Calculated properties

Within HSE06@PBE, a neutral Se vacancy (VSe) (3-fold site) in a sheet of Sb₂Se₂Te (under -1.5% of biaxial strain in its plane, 35-atom cell) is found to have a calculated widest gap near the Fermi level of 0.796 eV and a calculated gap between filled and empty levels of 0.796 eV. Within PET-OMat-S (machine-learned potential), As substituting for C (AsC) (site 2 of 6) in ZrSiC₂ [P3m1, trigonal] (1 in 24) is found to have a substitution energy of -0.06 eV. Within PBE0@PBE, a (110) film of AlAs (about 8 Å thick) is found to have a calculated smallest direct gap of 2.935 eV. C1b NiMnSb (110) (6.3 Å film) was studied in PBE, where its mean distance to the nearest neighbour equals 2.507 Å, its distance between the film's outermost nuclei equals 4.412 Å and its shortest distance between two atoms equals 2.422 Å. potassium copper niobium oxide (KCuNb₂O₆) [R32, rhombohedral] was studied in HSE06, where its calculated band gap equals 1.52 eV. Within PBE, the (11-20) surface of Zn2SSe [R3m] (7.8 Å film) is found to have a surface energy of 0.42 J/m2. Within PBEsol, the (0001) surface of Ni2Ga3 [P-3m1] (9.8 Å film) is found to have a work function of 4.41 eV. Within LAK, InGa₂AlAs₂N₂ [Cm, monoclinic] (remark: doubtful: it includes the strain energy of another functional's geometry) is found to have a formation energy of -0.33 eV/atom. Within rev-vdW-DF2, intermetallic Sc₂Hf₂CuAg₃ [I4mm, tetragonal] is found to have a density of states within about 0.4 eV of the Fermi level of 1.075 states/eV per atom and an energy of mixing from ScHfCu2 and ScHfAg2 in the P4/mmm structure of 11.87 meV/atom. In the lab, GaTe (C2/m) shows an ionisation energy of 4.95 eV. Within PBE+D3(BJ), a sheet of hexagonal GaTe [P63/mmc] (2 layers) is found to have an ionization potential of 4.89 eV. Within PBE+D3(BJ), a sheet of Cu2STe [P4mm] (2 layers) is found to have a mean distance to the nearest neighbour of 2.372 Å, a height between the outermost atoms of 8.860 Å and a mean spacing of the layers of 5.573 Å. Within PBEsol, zirconium titanium nitride (ZrTiN₂) [Pmmn, orthorhombic] is found to have a lattice constant a of 3.097 Å, a lattice constant b of 4.413 Å, a lattice constant c of 6.205 Å, a density of 6.544 g/cm³, a mean distance to the nearest neighbour of 2.148 Å and a shortest distance between two atoms of 2.108 Å. Within rev-vdW-DF2, PdPtSTe [R3m, rhombohedral] is found to have a density of states within about 0.2 eV of the Fermi level of 0.580 states/eV per atom and a mean Fermi velocity of 6.061 10⁵ m/s. Sr substituting for Rb (SrRb) in cubic rubidium magnesium fluoride (12.5% Sr) was studied in r2SCAN (remark: doubtful), where its net spin moment of the cell equals 0.226 μB and its largest spin moment on one atom equals 0.003 μB. A neutral As vacancy (VAs) (site 3 of 6) in gallium aluminum arsenide (Ga₅AlAs₆) [P3m1, trigonal] (48-atom cell) was studied in LDA, where its calculated gap between filled and empty levels equals 0.000 eV. ilmenite sodium antimonate (101̄1) [R3̄, rhombohedral] (13.5 Å film) was studied in PBE+D3(BJ) (remark: doubtful: it includes the strain energy of another functional's geometry), where its surface energy equals 1.15 J/m2. A neutral native N interstitial (Nᵢ) in AlN (aluminum nitride) (36-atom cell, Al-rich) was studied in PBE, where its formation energy equals 7.66 eV. CoNiGeSi₃ (112̄0) [R3m, rhombohedral] (5.7 Å film) was studied in PBEsol, where its density of states within about 0.2 eV of the Fermi level equals 0.613 states/eV per atom. intermetallic MnFe₅ (100) [P2/m, monoclinic] (9.6 Å film) was studied in r2SCAN (remark: doubtful), where its work function equals 3.83 eV. A neutral Mo vacancy (VMo) (next to 3 S and 3 Se) in Mo₂SSe₃ [P3m1, trigonal] (24-atom cell, from the pure elements) was studied in PBE+D3(BJ), where its formation energy equals 5.82 eV. A neutral S vacancy (VS) in molybdenite (molybdenum disulfide) [P6₃/mmc, hexagonal] (under +1.5% of biaxial strain in the (0001) plane, 24-atom cell, S-rich) was studied in LDA (remark: doubtful: it includes the strain energy of another functional's geometry), where its formation energy equals 3.71 eV. zirconium tantalum carbide (ZrTa₂C₃) [P3̄m1, trigonal] was studied in PET-OMat-S (machine-learned potential), where its volume equals 11.8 Å³/atom. Within rVV10, P substituting for O (PO) (site 4 of 12) in tungsten molybdenum oxide (WMo₃O₁₂) [Pm, monoclinic] (8.33% P) is found to have a lattice constant a of 3.882 Å, a lattice constant b of 3.692 Å, a lattice constant c of 15.83 Å, a mean distance from the doped site to its nearest neighbour of 2.277 Å and a change in volume per atom of 10.02 %. Within r2SCAN, a neutral As interstitial in CdAs2 [I4122] (24-atom cell, As-rich) is found to have a formation energy of 1.91 eV.